Calculated properties

## KLiO2 (P2_1/m, monoclinic)
r2SCAN results
formation enthalpy: -1.38 eV per atom

## ScZrO2N (Ibca)
r²SCAN+rVV10 results
volume: 12.5 Å³/atom

## Ru2IrO5 (C2/m, monoclinic)
r2SCAN results
magnetic moment per atom: 0.00 μ_B/atom

## Sr4CaTi4VN10 (P2_1/m, monoclinic)
r2SCAN results
formation enthalpy: -1.54 eV per atom

## Th4CoPd14In (C2/m, monoclinic)
r2SCAN results
elastic shear modulus: 49 GPa
Young's modulus E: 131 GPa

## Fe8Rh3Pd (P4/nmm, tetragonal)
r2SCAN results
formation enthalpy: -0.17 eV per atom

## Ba4IrO7 (C2, monoclinic)
HSE06 results
calculated band-gap energy: 2.01 eV

## NaFeGa4O8(10-1) (P2/m, monoclinic)
r²SCAN+U results
E_vac − E_VBM: 6.26 eV

## CaLaMnNbO6 (P21)
r²SCAN+U results
crystallographic density Dx: 5.47 g/cm3
formation energy with respect to competing phases: -20 meV per atom

## YCo4Si2(201) (P4_2/mnm, tetragonal)
r2SCAN results
workfunction: 4.09 eV

## CuMgOF2 (P1)
r2SCAN results
formation enthalpy: -2.56 eV per atom

## Sr2LaCoO5 (Pmma, orthorhombic)
HSE06 results
calculated direct gap Eg^dir: 2.88 eV
crystallographic density Dx: 6.08 g/cm3

## NiPdSi (Pnma, orthorhombic)
r2SCAN results
remark: the crystal is unstable
ΔE_rxn for releasing Ni(s): 0.79 eV per Ni atom

## TiNb3Te6 (P6_322, hexagonal), double counting: fixed, kelvin: 600
PBEsol+DMFT at 600 K with a fixed double counting results
magnetic-ion character at the poorer band edge in DMFT, set to 0 if gapless or if a wide band determines the gap: 0.00 %

## PrZn3WN5 (P1, triclinic)
r2SCAN results
volume: 13.7 Å³/atom

## Y2BeO4 (I4/mmm, tetragonal)
HSE06 results
calculated direct gap Eg^dir: 4.48 eV